According to r²SCAN+SOC, CaPt3Al2 [P6/mmm] has a density of states within about 0.4 eV of the Fermi level of 0.280 states/eV per atom.

According to DFT (r2SCAN), Te_B in YB6 [Pm-3m] (site fraction 1/24) has a density of states within about 0.4 eV of the Fermi level of 0.148 states/eV per atom.

According to DFT (PBEsol), Ni6Mn5Fe [C2/m] (remark: doubtful) has a mean distance from Fe to its 12 nearest neighbours of 2.467 Å and a mean distance from Mn to its 12 nearest neighbours of 2.475 Å.

According to MACE-MPA-0 (machine-learned potential), Zr3C2N [P-3m1] has a shear modulus (Hill average) of 182.6 GPa, a Young's modulus (Hill average) of 445.3 GPa, an elastic constant C11 of 508.4 GPa, an elastic constant C12 of 145.2 GPa, an elastic constant C13 of 145.8 GPa and an elastic constant C33 of 488.3 GPa.

At the hybrid DFT (HSE06) level, Sn substituting for In (site 2 of 2) in In2Ga5P7 [Cm] (1 in 4) shows a computed widest gap near the Fermi level of 1.823 eV and a computed gap between filled and empty levels of 0.000 eV.

According to HSE06+D3(BJ), an atomically thin sheet of Fe2Te [P-3m1] (1L) has a net moment of 2.0 μB per atom.

According to HSE03, the (100) surface of MnZrS3 [P21/m] (13.9 Å film) has a net moment of 1.0 μB per atom.

According to DFT (PBEsol), Hg_Al in AgAlSSe [I212121] (site fraction 1/8) has a computed widest gap near the Fermi level of 1.201 eV and a computed gap between filled and empty levels of 0.000 eV.

At the DFT (r2SCAN) level, ordered Mg2.5Zn0.5Ga2 [P4/mmm] shows an energy of formation of -0.1 eV per atom.

At the HSE06+D3 level, Se_S in CdI2-type SiS2 (doped with 3.12% selenium) shows a computed widest gap near the Fermi level of 2.139 eV and a computed gap between filled and empty levels of 2.139 eV.

At the hybrid DFT (HSE06) level, a neutral V-on-Cu antisite (2-fold site) in BaH2Cu3V2O10 [C2/m] (36-atom cell) (remark: not the ground state; doubtful: differences from other cells or methods may come from unequal k-meshes, smearings or other settings) shows a largest spin moment on one atom of 1.826 μB.

According to hybrid DFT (HSE06), BaMgS2(0 0 1) [Pmmn] (t_film = 9.4 Å) has a mean distance to the nearest neighbour of 2.668 Å, a distance between the film's outermost nuclei of 6.616 Å and a shortest distance between two atoms of 2.439 Å.

According to HSE06+D3, ordered In1.5Ga0.5Te5 [Cm] has a volume of 35 Å³ per atom.

At the DFT (PBEsol) level, SrZnBiH(11-20) [P3m1] (t_film = 11.2 Å) shows a surface energy of 0.6 J/m².

At the TM level, vacancy-ordered double perovskite Rb2HfCl6(1 1 1) [Fm-3m] (t_film = 5.8 Å) (remark: doubtful: it includes the strain energy of another functional's geometry) shows a surface energy of 0.1 J/m².

At the sX-LDA level, CsAg3Se2(1 0 0) [C2/m] (t_film = 22.8 Å) shows an electron affinity of 3.7 eV.

At the hybrid DFT (HSE06) level, Ti_Hf in VHf2TaC4 [R-3m] (site fraction 1/8) shows a substitution energy of 0.1 eV.

According to PET-OMAD-S (machine-learned potential), P_S (site 2 of 3) in Hg2Zn4S3Se3 [P1] (site fraction 1/6) has a substitution energy of 1.5 eV.

According to hybrid DFT (HSE06), SrO6Br2 [Cc] has a computed widest gap near the Fermi level of 5.950 eV and a computed gap between filled and empty levels of 5.950 eV.

According to r²SCAN+D4, N substituting for S (site 7 of 7) in MgZn6S7 [R3m] (1 in 21) has a substitution energy of 3.3 eV.

According to hybrid DFT (HSE06), the (10-10) surface of Zr6Al2P [P-62m] (13.0 Å film) has a work function of 3.7 eV.

At the PET-OMat-S (machine-learned potential) level, Mn_Cu in Ta4CuGa [I422] (site fraction 1/4) shows a substitution energy of 0.0 eV.

At the hybrid DFT (HSE06) level, Ir3Zn7(1 0 0) [C2/m] (t_film = 13.3 Å) (remark: doubtful: it includes the strain energy of another functional's geometry) shows a surface energy of 1.8 J/m².

According to DFT (r2SCAN), Zn_Ti in NiAs-type TiSe (site fraction 1/18) has a substitution energy of 2.1 eV.

At the PET-OMat-S (machine-learned potential) level, EuMgAl3 [F222] shows a shear modulus (Hill average) of 36.62 GPa, a Young's modulus (Hill average) of 88.51 GPa, a Poisson's ratio (Hill average) of 0.209, a longitudinal speed of sound in a polycrystal of 5.128 km/s, a transverse speed of sound in a polycrystal of 3.111 km/s and an elastic Debye temperature of 362.1 K.

According to r²SCAN+rVV10, Nb_Sr (10-fold site) in palmierite-type Sr3V2O8 (site fraction 1/6) has a substitution energy of 5.8 eV.

At the HISS level, Sc_V (site 4 of 4) in VOF2 [P1] (site fraction 1/12) shows a computed widest gap near the Fermi level of 2.518 eV, a computed gap between filled and empty levels of 2.518 eV, a net spin moment of the cell of 10 μB and a largest spin moment on one atom of 1.560 μB.

According to DFT (PBEsol), Pt4CuGa(1 0 0) [C2/m] (t_film = 16.5 Å) has a work function of 5.7 eV.

At the mTASK level, TiP2O6F2 [P-3m1] (remark: doubtful) shows a mean electron mass of 1.64 electron masses.

According to hybrid DFT (HSE06), Co2CuSi2 [P4/mbm] has a density of states within about 0.4 eV of the Fermi level of 0.209 states/eV per atom.

According to SevenNet-0 (machine-learned potential), AgAuCd4Ga2O8 [C2] has a volume of 16 Å³ per atom.

At the DFT (LDA) level, CoAgAl2(1 0 0) [I-4m2] (t_film = 7.3 Å) shows a work function of 4.4 eV.